[DFT-r2SCAN] Ni9AlSn2 (space group P4/mmm): logarithmic volume derivative of the magnetic moment = 1.57, hydrostatic bulk modulus = 190 GPa